DFT results

When LiAgAlGaS4 [I-4] is calculated with DFT-LDA, the mean high-frequency relative permittivity is 5.596, the orientationally averaged refractive index in the long-wavelength limit is 2.366 and the Δn (ne − no) is 0.019.
We ran r2SCAN meta-GGA on MgZnGeSiP4 [I-4] and found that its mean high-frequency relative permittivity is 9.028 and its orientationally averaged refractive index in the long-wavelength limit is 3.005.